Calculations on the recoil ejection of H2O from the surface of amorphous HfO2 with 6.7 OH per nm², then modified (added HCl: 0.8 per nm²) (kick along the outward normal to the group H2O as a whole, which has 1 O-Hf bond to the surface and whose O lies 0.73 Å below the highest atom, 1.19 nm² cell at 0 K, one trajectory after a recoil of 1.911 eV) with r2SCAN molecular dynamics (remark: may be off, as the trajectory didn't conserve energy well; a learned potential made the glass) yield a kinetic energy of the H2O along the normal (at 11.8 fs) of 1.41 eV, a kinetic energy of the H2O along the normal (at 26.8 fs) of 0.84 eV, a kinetic energy of the H2O along the normal (at 46.3 fs) of 0.52 eV, a kinetic energy of the H2O along the normal (at 68.8 fs) of 0.36 eV, a kinetic energy of the H2O along the normal (at 95.8 fs) of 0.27 eV and a kinetic energy of the H2O along the normal (at 127.3 fs) of 0.21 eV.

Calculations on the recoil ejection of H2O from the surface of α-cristobalite SiO2(101) with 4.9 single silanols per nm², then modified (added HCl: 0.6 per nm²) (kick along the outward normal to the group H2O as a whole, which has no covalent bonds to the surface and whose O lies 0.34 Å below the highest atom, 1.63 nm² cell at 0 K, one trajectory after a recoil of 0.7042 eV) with r2SCAN molecular dynamics (remark: may be off, as the trajectory didn't conserve energy well) yield a kinetic energy of the H2O along the normal (at 19.3 fs) of 0.61 eV, a kinetic energy of the H2O along the normal (at 40.3 fs) of 0.44 eV, a kinetic energy of the H2O along the normal (at 65.8 fs) of 0.30 eV and a kinetic energy of the H2O along the normal (at 95.8 fs) of 0.21 eV.